Calculated properties

tetragonal Cd2MgS2Se [I-4m2, tetragonal], ε_biax = +2.4% in the (001) plane, all other strains zero
functional: HSE06
calculated smallest direct gap: 2.274 eV